DFT results

## bare amorphous Al2O3, Cl atom (in Cl3Ti; bonded to Ti, and to Al of the surface) of reacted TiCl4 (split into Cl3Ti (on Al and O) and Cl (on Al)), coverage 0.90 per nm²
r2SCAN ΔSCF on r2SCAN+rVV10 geometries results
remark: its lab check passed, but had no case like this; one small patch, and a learned potential made the glass; other products may be lower
core-level Cl 2p3/2 binding energy (from the vacuum level of the adsorbate-free surface, calibrated to one measured line): 205.85 eV

## clean W(110), Cl atom (in ClMoO2; bonded to Mo, and to W of the surface) of reacted MoO2Cl2 (split into ClMoO2 (on W) and Cl (on W)), adsorbed at an areal density of 0.88/nm²
r2SCAN ΔSCF on r2SCAN+rVV10 geometries results
remark: its lab check passed, but had no case like this; other products may be lower
core-level Cl 2p3/2 binding energy (from the Fermi level, calibrated to one measured line): 198.86 eV

## hydroxylated (1̄11) surface of monoclinic HfO₂ with 2.3 terminal and 2.3 bridging OH groups per nm², Cl atom (bonded to B; accepting an H bond from O) of intact adsorbed BCl3, adsorbed at an areal density of 0.76/nm²
PBEsol ΔSCF on r2SCAN+rVV10 geometries results
remark: its lab check passed, but had no case like this; a bond of the surface opens
core-level Cl 2p3/2 binding energy (from the vacuum level of the adsorbate-free surface, calibrated to one measured line): 204.33 eV

## clean Co(0001), Cl atom (bonded to 3 Co of the surface) of reacted ClF3 (split into Cl (on Co) and 3 × F (on Co)), adsorbed at an areal density of 1.19/nm²
PBEsol ΔSCF on r2SCAN+rVV10 geometries results
remark: its lab check passed, but had no case like this; other products may be lower
core-level Cl 2p3/2 binding energy (from the Fermi level, calibrated to one measured line): 198.64 eV

## bare (110) face of RuAl, Cl atom (bonded to Al and 2 Ru of the surface) of reacted SiCl2 (split into ClSi (on Al and Ru) and Cl (on Al and Ru)), adsorbed at an areal density of 1.00/nm²
r2SCAN ΔSCF on r2SCAN+rVV10 geometries results
remark: its lab check passed, but had no case like this; other products may be lower
core-level Cl 2p3/2 binding energy (from the Fermi level, calibrated to one measured line): 198.82 eV

## hydroxylated wurtzite ZnO(0001) surface with 5.6 OH per nm² in bridge sites, Cl atom (bonded to 2 Zn of the surface; one of 2 alike) of reacted BCl3 (split into BCl (on O) and 2 × Cl (on Zn)), adsorbed at an areal density of 0.92/nm²
PBEsol ΔSCF on r2SCAN+rVV10 geometries results
remark: its lab check passed, but had no case like this; the slab has an unscreened polarization field; the slab's own field lowers the top's lines by roughly 0.2 eV against the substrate's; other products may be lower
core-level Cl 2p3/2 binding energy (from the vacuum level of the adsorbate-free surface, calibrated to one measured line): 201.53 eV

## Si0.5Ge0.5(100)-(2×1), with one Cl on each dimer atom, surface Cl atom (bonded to Si; 0.1 Å below the surface's top heavy atom; one of 4 alike)
HSE06 ΔSCF on r2SCAN+rVV10 geometries results
remark: one random arrangement of the alloy
core-level Cl 2p3/2 binding energy (from the vacuum level, calibrated to one measured line): 204.76 eV

## clean Mo(110), Cl atom (in Cl4W; bonded to W, and to 2 Mo of the surface) of the adsorbed product of the step WCl5 → WCl4* + Cl*, adsorbed at an areal density of 0.89/nm²
r2SCAN ΔSCF on r2SCAN+rVV10 geometries results
remark: its lab check passed, but had no case like this; the product may have lower forms
core-level Cl 2p3/2 binding energy (from the Fermi level, calibrated to one measured line): 199.22 eV